r²SCAN+rVV10 predicts that atomic Cl adsorbed on Si(100)-(2×1), with one OH and one H on each dimer, and every OH on the same side of the row (coverage 0.85 per nm²) (remark: a bond of the surface opens) has a shortest adsorbate–surface Cl–Si distance of 2.10 angstrom.